tetragonal P4mm PbZr0.5Ti0.5O3(001) ferroelectric capacitor with Cr(001) electrodes under short-circuit boundary conditions, 17 cation planes thick, ending in PbO, ordered alloy, bcc Cr strained to fit the film, abrupt single-domain model, planes counted from the interface that the polarization points away from; r²SCAN+rVV10 (remark: not checked against measurements); average Bader charge of the cations in cation plane 13: 1.40 e; average Bader charge of the cations in cation plane 14: 2.45 e; average Bader charge of the cations in cation plane 15: 1.39 e; average Bader charge of the cations in cation plane 16: 2.43 e; average Bader charge of the cations in cation plane 17: 0.53 e